Computed values

## CrNbO4 (I-4m2), (100) surface, 3.9 Å film
r2SCAN results
mean distance to the nearest neighbour: 1.883 Å
distance between the film's outermost nuclei: 2.844 Å
shortest distance between two atoms: 1.798 Å

## W2MoTeO12 (No. 1)
PBE results
remark: doubtful
hole mass (harmonic mean over directions): 1.760 m_e